| Compound | Space group | System | Theory | Remark | Result |
|---|---|---|---|---|---|
| Ge | - | Sn-F pair (Sn_Ge–F_i), at the measured lattice, charge -1, atom: Ge with 3 Ge at 2.42 to 2.45 Å, 1 Sn at 2.58 Å and 1 F at 2.94 Å, 2.6 Å from the defect | PBEsol ΔSCF on r2SCAN geometries | such values missed their lab check; one k-point can split like atoms by about 0.3 eV | E_B(Ge 2p) − E_B(Ge 2p, perfect crystal) -0.41 eV |
| diamond cubic Si | Fd-3m | Ge on Si's site next to Zn on Si's site, charge -1, spin 1/2, about Cs symmetry, nucleus: Si with 4 Si at 2.35 to 2.36 Å, 3.81 Å from the atom with the most spin | DD-PBE0 on HSE06 geometries | sensitive to the k-mesh | N↑ − N↓ in the atom's Voronoi cell 0.031 electrons |
| the Σ21 (4-21)[11-2] symmetric tilt grain boundary in bcc W | - | - | DFT-r2SCAN | not checked against measurements | W_sep 5.10 J/m² |
| gas-phase reaction BiH2I → BiH + HI | - | - | CCSD(T)//ωB97M-V | not checked against measurements; the products need a change of spin | single-step enthalpy barrier at 298 K 137.6 kJ/mol |
| ordered Hf0.5Zr0.5O2 | Pc, #7 | Al-H pair (Al_Zr–H_i), polar orthorhombic phase, Hf and Zr in alternate (001) planes, charge 0, C1 symmetry, local vibrational mode: the 2nd highest of 2 found about its light atoms, a bend or wag of H across its bond to O | PBEsol at r2SCAN's lattice | further local modes may be missing | harmonic wavenumber ν̃ 1095 cm⁻¹ |
| amorphous mixed oxide of indium, gallium and zinc in the atomic proportions 3:1:1 | - | In atom (bonded to 5 O; 3.25 Å from the defect) at interstitial H (charge -1; as H on metal; nearest metals In at 1.8 Å, Ga at 1.9 Å, In at 2.8 Å, In at 3.0 Å and In at 3.2 Å) | DFT-r2SCAN | such values missed their lab check, which had only other elements; a learned potential made the glass; usually not the lowest form at this charge | ¹¹⁵In NQCC (C_Q) 133 MHz; quadrupolar asymmetry parameter η_Q 0.36 |
| Al2O3(0001) (α phase, clean surface) | - | ordered monolayer of the carboxylic acid C13H26O2 (R-COOH → RCOO* + H*, R = dodecyl, H* on a surface anion), 5.11 molecules/nm², 1 per cell | optB88-vdW on rev-vdW-DF2 geometries | this kind of calculation missed its lab check; such changes were mostly too negative | work function change upon coating (vacuum level shift, no band bending) -0.48 eV |
| gas-phase reaction Te(NEt2)2 + H2O → Te(NEt2)(OH) + HNEt2 | - | - | PBE0-D3(BJ) | not checked against measurements; the barrier from the reactants' complex may be much higher | enthalpy of activation at 298 K (one step, relative to separated reactants) 22.3 kJ/mol; ΔS‡ (298 K, 1 bar), one step, relative to separated reactants -157 J/(mol K) |
| step MoO2F2* + B* → MoO2F* + BF* on Mo(110) with a preadsorbed B coverage of 23.2 nm⁻² | - | A = 1.12 nm² | r2SCAN+rVV10//rev-vdW-DF2 | the same calculation in rev-vdW-DF2 missed its lab check on clean surfaces' barriers | energy barrier measured from the isolated adsorbed reactants 0.69 eV |
| Si-terminated PtSi(011) slab (axes b < a < c) carrying adsorbed PtF2 | - | - | rev-vdW-DF2 | some starts fell apart, so it may be short-lived | change in zero-point vibrational energy (ZPVE) upon adsorption 0 eV; net adsorbate charge (Bader partitioning of the electron density) -1.18 e; ΔWF on adsorption, 1.58 nm² per adsorbate 0.46 eV; highest harmonic wavenumber of the adsorbate 536 cm⁻¹ |
| bare Ru(0001) | - | N atom (bonded to 2 C and Mo) of intact adsorbed Mo(NMe2)4, coverage 0.99 per nm² | r2SCAN ΔSCF on r2SCAN+rVV10 geometries | not checked against measurements | initial-state part of the N 1s shift (relative to N bonded to 2 C and Mo in gaseous Mo(NMe2)4, after adding the adsorbate-free surface's work function) 1.73 eV |
| amorphous In-Ga-Zn oxide (In:Ga:Zn = 1:3:2) | - | O atom (bonded to 2 In and 2 Zn; 3.28 Å from the defect) at interstitial H (charge +1; as a hydroxyl; nearest metals Zn at 2.4 Å, Zn at 2.5 Å, In at 2.6 Å, Zn at 2.7 Å and Zn at 3.0 Å) | DFT-r2SCAN | such values missed their lab check; a learned potential made the glass | ¹⁷O C_Q 3.07 MHz; quadrupolar asymmetry parameter η_Q 0.43 |
| α-cristobalite SiO2 (101) with silanol number α_OH = 4.9 nm⁻² (single silanols) | - | surface O atom (bonded to Si, and to Si of the adsorbate; 0.1 Å above the adsorbate-free surface's top heavy atom) beside the adsorbed product of the step O-H* + SiMe3(OEt) → O-SiMe2(OEt)* + CH4, adsorption density 0.61 nm⁻² | r2SCAN ΔSCF on r2SCAN+rVV10 geometries | its lab check passed, but had no case like this; the product may have lower forms | O 1s binding energy (referenced to the vacuum level of the adsorbate-free surface, calibrated to one measured line) 537.95 eV; O 1s binding energy shift relative to the substrate peak -0.02 eV; initial-state contribution to the O 1s core-level shift relative to the substrate peak -0.05 eV; final-state contribution to the O 1s core-level shift relative to the substrate peak 0.03 eV |
| dissociative (e,2e) reaction of gas-phase CH3CHF2 leading to neutral CH3CHF and the F⁺ ion | - | parent molecule: 1,1-difluoroethane | PBE0-D3(BJ)//ωB97X-D3(BJ) | - | E_th (thermochemical, 0 K) 22.45 eV |
| 180° domain wall parallel to (10-10) in Ga0.870Sc0.130N (wurtzite, P6_3mc) | - | zigzag inversion domain wall IDB*, one random distribution of the alloying elements, 216 sites in the model | r2SCAN+rVV10 | not checked against measurements | γ_DW 277 mJ/m²; mean domain-wall motion barrier (rigid planar wall, one step) 502 mJ/m² |
| Co4SnSb12 | Im-3 | r2SCAN structure | r2SCAN + SOC + Boltzmann transport with a constant mean free path | the same calculation in r2SCAN missed its lab check | initial slope dρ_H/dB of the ordinary Hall resistivity at 295 K (negative if electron-like) -6.78 ×10⁻¹⁰ m³/C |
| Si–I pair (neutral atoms, isolated) | - | lowest state found, head-on (180° c.m. scattering), c.m. energies | scalar-relativistic LDA | not checked against measurements | classical turning point at 1000 eV 0.560 Å; classical turning point at 3000 eV 0.376 Å |
| GaAs | - | Ru replacing Ga (RuGa), M_tot = 0 μ_B at q = +1, M_tot = 1 μ_B at q = 0 | DD-r2SCAN + one-dimensional multiphonon theory with HSE06 coupling | other routes probably dominate; such values missed their lab check badly, and real capture can be far faster | hole capture cross-section σ_p at 300 K via direct multiphonon emission, defect charge q = 0 before capture 5.2e-20 cm² |
| amorphous mixed oxide of indium, gallium and zinc in the atomic proportions 4:2:3 | - | O atom (bonded to 1 In and 2 Ga; 3.24 Å from the defect) at interstitial H (charge -1; as H on metal; nearest metals Zn at 1.8 Å, In at 1.9 Å, Zn at 3.0 Å, Zn at 3.1 Å and In at 3.2 Å) | DFT-r2SCAN | not checked against measurements; a learned potential made the glass; usually not the lowest form at this charge; without the cell's charged background, about 0.2 eV higher per unit of positive charge; with the core hole its sign may differ | O 1s binding energy shift in the initial-state approximation, relative to the O mean in the pristine film -0.23 eV; initial-state O 1s core-level shift (CLS) from the same atom's binding energy in the pristine structure -0.04 eV |
| substrate-free HfO2 film 8 cation layers thick, cut parallel to the (100) plane of the tetragonal P42/nmc crystal | - | hkl in the 3.6 × 3.6 × 5.2 Å cell setting, O → 2 F substitution at a coverage of 1 per 37 Å² on each surface | one-shot HSE06 on r2SCAN+rVV10 orbitals and geometries | not checked against measurements | E_rel of the parent crystal (reference: bulk monoclinic P21/c) 155.5 meV per cation |
| aluminum substituting for copper at the (211) twin boundary in θ-CuAl2 | - | 1 antisite/0.74 nm² | RPBE | not checked against measurements | energy of the solute at its most stable segregation site minus that on a substitutional site in bulk CuAl2 -0.31 eV |
| a-GaZnO (Ga:Zn = 1:5) | - | O atom (neighbours Zn at 1.93 Å (which has 4 O), Zn at 1.94 Å (4 O), Zn at 1.96 Å (4 O), Zn at 2.06 Å (5 O); 3.55 Å from the defect) at an O vacancy (charge 0; the missing O was bonded to 4 Zn; nearest metals Zn at 1.5 Å, Zn at 1.6 Å, Zn at 2.3 Å, Zn at 2.4 Å and Zn at 3.6 Å) | LAK on r2SCAN geometries | such values missed their lab check; a learned potential made the glass | ¹⁷O C_Q -2.08 MHz; quadrupolar asymmetry parameter η_Q 0.79 |
| a-InGaZnO4 cooled at a rate of 3 × 10¹² K/s | - | O atom (neighbours Ga at 1.88 Å (which has 4 O), Ga at 1.94 Å (4 O), Zn at 2.18 Å (4 O), In at 2.31 Å (5 O); 2.68 Å from the defect) at an O vacancy (charge +2; the missing O was bonded to 1 In, 2 Ga and 1 Zn; nearest metals In at 2.2 Å, Zn at 2.4 Å, Ga at 2.5 Å, Ga at 2.8 Å and In at 3.1 Å) | LAK ΔSCF on r2SCAN geometries | not checked against measurements; a learned potential made the glass; without the cell's charged background, about 0.2 eV higher per unit of positive charge | E_B(O 1s) − ⟨E_B(O 1s, defect-free film)⟩ 0.53 eV |
| Sr-doped monoclinic Hf0.5Zr0.5O2 (P21/c) with Sr on 3.12% of cation sites and charge-compensating vacancies on 1.56% of O sites | - | in-plane lattice fixed to the polar phase's (001) plane at +2% biaxial strain, most stable orientation of this phase, one Zr16Hf15SrO63 special quasirandom structure | DFT-r2SCAN | not checked against measurements | mean static relative permittivity at constant strain 19.0; out-of-plane static dielectric constant at constant strain, long and twofold axes lying in the film plane 21.3; ⟨ε_∞⟩ 4.63; lowest principal static κ at fixed strain 16.1; intermediate principal component of the static permittivity tensor (clamped) 19.6; ε_max^S (static, largest principal value) 21.4 |